First-principles data

formula, symmetry, case, theory, remark, result
hafnium silicate, "I41/amd, no. 141", "(La_Hf–H_i) defect complex, charge +2, spin 1, about C1 symmetry, nucleus: O with 1 Si at 1.66 Å and 2 Hf at 2.20 to 2.31 Å, 7.76 Å from the atom with the most spin", r²SCAN on HSE06 geometries, the defect's images may have set the spin's place; in a test radical the isotropic part was over 25% off the all-electron value, ¹⁷O hyperfine coupling (A_xx + A_yy + A_zz)/3 -36.4 MHz; anisotropic ¹⁷O hyperfine coupling constant b (A∥ = a + 2b) -30.8 MHz
NaCl, Fm-3m, "in shear on (111) along [11-2], other stresses relaxed", r2SCAN, not checked against measurements; approximate; only a few wavevectors were tested, Cauchy stress at the first lattice instability (soft-phonon type) 4.35 GPa; engineering shear strain at the onset of instability 25.4 %